Computed values

hydroxylated monoclinic HfO2(-111), with 2.3 terminal OH and 2.3 bridging OH per nm², MoO2Cl2 adsorbed on a full inhibitor layer of aniline (bound by aniline + OH* → C6H6N* + H2O; 4.6 per nm²), less one molecule per cell,, 1.31 nm² cell | HSE06-D3(BJ)//r²SCAN+rVV10 (remark: not checked against measurements) | E_ads of the molecule (negative = bound): -1.38 eV
TiN(111) with a full monolayer of O at the next-layer N lattice sites and 1/3 ML H bonded to O, WCl5 adsorbed, 0.93 nm² supercell | r²SCAN+rVV10 (remark: not checked against measurements; crowded by its periodic images; includes a surface proton's move; the adsorbed molecule is an ion) | E_ads of the molecule (negative = bound): -1.60 eV